Simulation summary

compound	space group	case	theory	DOS near E_F (about ±0.4 eV) [states/eV per atom]
intermetallic Mo6PtGa	#200	-	AM05	0.697
intermetallic Ca2Mg3Zn	#166	neutral Zn-on-Mg antisite, 24-site supercell	r²SCAN	0.596
ThOsSi3 (thorium osmium silicide)	#107	Ge at the Si position (5-fold site), Ge doping level: 16.7%	r²SCAN+SOC	0.331
C15 NbCo2	Fd-3m	W substituting for Nb, 1 in 8	optB86b-vdW	1.559
Sc2Pd2Ge (scandium palladium germanide)	#15	Au at the Pd position, 1 out of 12	r²SCAN+SOC	0.502
TaW2MoSe8	Cm	neutral W vacancy (site 2 of 2), 24-atom cell	r²SCAN+D3(BJ)	0.227
Pd3Si (palladium silicide)	#82	Ag at the Pd position (14-fold site), Ag doping level: 8.33%	optPBE-vdW	0.409
HfNi2Si2	I4/mmm	Sb substituting for Ni, 1 in 10	r²SCAN+rVV10	0.365